Calculations on HfMo2O8 (P-3m1, No. 164) (-2.4% isotropic strain within the (0001) plane) with vdW-DF yield a strain energy of 6.771 meV per atom and a mean in-plane stress σ_∥ (positive = tensile) of -2.778 GPa.